Calculated properties

Task: estimate the HSE06 (relaxed in HSE06) result for a single N-for-O substitution in an amorphous oxide with cation composition In:Ga:Zn = 10:1:1 (at the position of a host O atom formerly bound to In (2.01 Å), In (2.12 Å) and In (2.14 Å)) (remark: a learned potential made the glass; not checked against measurements, and a related check on crystals missed; one site in one model).
Answer: reaction energy E<sub>r</sub> for occupying the vacant O site from ½N<sub>2</sub> (charge state going from 0 to -1, electron chemical potential at the CBM, negative if downhill) 1.77 eV and reaction energy E<sub>r</sub> for occupying the vacant O site from ½N<sub>2</sub> (charge state going from +2 to -1, electron chemical potential at the CBM, negative if downhill) 1.41 eV

Task: estimate the RPBE//rev-vdW-DF2 result for adsorbed layer of Cl atoms on Mo(111) (in-plane cell area 1.2 nm²).
Answer: mean energy of formation per adsorbate from Cl<sub>2</sub>(g) at 0.8 per nm² -2.61 eV, mean energy of formation per adsorbate from Cl<sub>2</sub>(g) at 3.3 per nm² -2.69 eV, mean energy of formation per adsorbate from Cl<sub>2</sub>(g) at 5.8 per nm² -2.70 eV, mean energy of formation per adsorbate from Cl<sub>2</sub>(g) at 6.7 per nm² -2.62 eV, mean energy of formation per adsorbate from Cl<sub>2</sub>(g) at 7.5 per nm² -2.50 eV and mean energy of formation per adsorbate from Cl<sub>2</sub>(g) at 9.2 per nm² -2.18 eV

Task: estimate the r²SCAN+rVV10 result for one H2 molecule in x = 1.5 composition of a-SiOₓ modeled by Si<sub>44</sub>O<sub>66</sub> (most stable site in a single supercell, center 2.84 Å from the nearest unperturbed host atom, shortest guest–host distance d(H–O) = 2.54 Å, static) (remark: the glass is a bond-switching model).
Answer: highest harmonic normal-mode frequency of the gas species with the glass network fixed 4350 1/cm, guest harm. vib. freq. (2nd highest, glass fixed) 370 1/cm, harmonic vibrational frequency of the guest's 3rd highest mode with the glass atoms frozen 310 1/cm, ω<sub>harm</sub> of the guest (4th highest mode, fixed host) 230 1/cm, ω<sub>harm</sub> of the guest (5th highest mode, fixed host) 200 1/cm and ω<sub>harm</sub> of the guest (6th highest mode, fixed host) 130 1/cm

Q: What does r2SCAN give for an In atom (bonded to 6 O; 3.88 Å from the defect) at an O vacancy (charge +2; the missing O was bonded to 2 Ga and 1 Zn; nearest metals Zn at 1.9 Å, Ga at 2.1 Å, Ga at 2.7 Å, In at 3.6 Å and Ga at 3.8 Å) in amorphous form of InGaZnO<sub>4</sub> (remark: not checked against measurements; a learned potential made the glass; includes a lasting rearrangement of the glass; without the cell's charged background, about 0.2 eV higher per unit of positive charge; with the core hole its sign may differ)?
A: The In 1s binding energy shift without final-state effects, relative to the In average in the defect-free film is 0.02 eV and the initial-state In 1s core-level binding energy shift relative to the same atom in the defect-free structure is 0.18 eV.

Q: What does LC-ωPBE-D3(BJ)/SMD//B3LYP-D4 give for the aqueous cleavage of the Si-O bond of Si(OPO(OH)2)(OSiH3)2-OSiH3 (a cluster model of SiO2) by HF with H3O⁺ (extra explicit H2O: 3, etchant: 1 mol/L, preassociated, mechanism: associative) (remark: this method missed its lab check)?
A: The product-complex free energy at 25 °C, referenced to the free reactants is -3.5 kJ mol⁻¹.

Q: What does ωB97M-V/SMD//B3LYP-D4 give for the aqueous cleavage of the Si-N bond of Si(NH2)3-N(SiH3)2 (a cluster model of silicon nitride) by acetic acid (3 further explicit waters, etchant at 1 mol/L, associative path) (remark: this method missed its lab check; the change with temperature is unreliable; probably overstates the barrier, as another protonated group would leave first; ωB97M-V's Si-N barriers are far below those from measured etch rates)?
A: The ΔG‡ at 80 °C (maximum rise in G from the reactants or any prior minimum) is 104.6 kJ mol⁻¹ and the log10 of the Eyring rate constant per bond (s⁻¹) at 80 °C and 1 M etchant is -2.6.

Task: estimate the r²SCAN (VASP) result for Ag-site Au at the (111) ISF in silver in Fm-3m (remark: not checked against measurements).
Answer: E<sub>seg</sub> at the site nearest the fault plane, negative for binding 0.004 eV and minimum segregation energy among sites near the fault, negative if attractive 0.000 eV

Q: What does LC-ωPBE-D3(BJ)/SMD//B3LYP-D4 give for Si-Si bond cleavage in Si(SiH<sub>3</sub>)<sub>2</sub>F-SiH<sub>3</sub> (a cluster model of silicon) by HF in aqueous solution (3 additional explicit H₂O, etchant at 1 mol L⁻¹, associative reaction path) (remark: this method missed its lab check)?
A: The Gibbs free energy of association of the separated reactants into the reactant complex at 25 °C is 27.8 kJ mol⁻¹, the Gibbs energy of the addition intermediate at 25 °C measured from the isolated reactants is 38.6 kJ mol⁻¹ and the product-complex free energy at 25 °C, referenced to the free reactants is -58.8 kJ mol⁻¹.

Task: estimate the r²SCAN-D4//ωB97X-D3(BJ) result for the gas-phase DEA reaction TaCl<sub>4</sub>(OSiH<sub>3</sub>) + e⁻ → TaCl<sub>3</sub>(OSiH<sub>3</sub>)⁻ + Cl (remark: not checked against measurements).
Answer: minimum energy thermochemically required for the reaction at 0 K 2.41 eV

Q: What does LAK + Boltzmann transport with a constant mean free path give for LuAg<sub>4</sub> in I4/m (at the r2SCAN equilibrium geometry) (remark: the same calculation in r2SCAN missed its lab check; a component's sign depends on the scattering that is assumed)?
A: The ordinary Hall effect (OHE) coefficient in a weak a-axis magnetic field at 295 K (negative for electrons) is 3.23 ×10⁻¹⁰ m³/C, the low-field ordinary R<sub>H</sub> (295 K, H ∥ c) is 0.427 ×10⁻¹⁰ m³/C and the ordinary Hall coefficient R<sub>0</sub> in the weak-field limit at 295 K, averaged over directions (negative for electron-like carriers) is 2.29 ×10⁻¹⁰ m³/C.

Task: estimate the r²SCAN-D4//ωB97X-D3(BJ) result for the gas-phase dissociative ionization e⁻ + BCl2(NSi2H6) → BCl(NSi2H6)⁺ + Cl + 2 e⁻ (remark: not checked against measurements).
Answer: minimum energy thermochemically required for the reaction at 0 K 11.33 eV

Task: estimate the LAK on r²SCAN geometries result for an O atom (bonded to 3 In and 1 Zn at 2.12 to 2.23 Å) in amorphous In-Ga-Zn-O (In:Ga:Zn = 4:2:3) (non-defective cell, melt-quench realization 1) (remark: such values missed their lab check; a learned potential made the glass; the sign means little, as η is near 1).
Answer: ¹⁷O C_Q -2.04 MHz

Q: What does scalar-relativistic PBE0 give for a pair of neutral Sb and Lu atoms in vacuum (lowest state found, head-on (180° c.m. scattering), c.m. energies) (remark: not checked against measurements)?
A: The distance of closest approach at 1 eV is 2.085 Å, the distance of closest approach at 3 eV is 1.988 Å, the distance of closest approach at 10 eV is 1.789 Å, the distance of closest approach at 30 eV is 1.538 Å, the distance of closest approach at 100 eV is 1.244 Å and the distance of closest approach at 300 eV is 0.980 Å.

Q: What does r²SCAN on r²SCAN+rVV10 geometries give for a Cl atom (in Cl3Hf; bonded to Hf; one of 3 alike) of the adsorbed product of the step O-H* + HfCl4 → O-HfCl3* + HCl on non-crystalline SiO<sub>2</sub> carrying 4.1 OH per nm² of surface (surface coverage 0.69 nm⁻²) (remark: one small patch, and a learned potential made the glass; the surface is metastable, as it has a lower form; the product may have lower forms)?
A: The Q<sub>Bader</sub> of Cl (ground state) is -0.58 e, the Bader atomic charge q(Cl) in the core-hole final state, hole charge counted is 0.13 e, the increase in the adsorbate's Bader electron population with the core hole (an overestimate of the charge transfer) is 0.15 and the max–min spread in initial-state Cl 2p3/2 chemical shifts among like atoms is 0.51 eV.

Task: estimate the r2SCAN result for the recoil ejection of Cl from the surface of (111)-oriented Si slab terminated with one H per top atom and then given 7.8 Cl-for-H substitutions per nm² (1.15 nm² slab at 0 K, outermost Cl launched along the outward normal, 1 bond to substrate Si) (remark: this method missed its lab check on differences between elements' cohesive energies).
Answer: E<sub>removal</sub> (neutral Cl to infinite separation, unrelaxed) 4.02 eV

Q: What does RPBE+D4 give for Bi at the Cu(111)/bilayer graphene coincidence interface (one solute atom in 0.66 nm², cells matched 12:13 at the surfaces, in-plane twist 16.1°, graphene strains -1.5% and -1.5%) (remark: the same calculation in r2SCAN missed its lab check; an idealized interface, with no sites tried inside the graphene)?
A: The Rice-Wang strengthening energy η per solute atom (η < 0 for embrittlement, solute on the graphene side after separation) is 3.00 eV.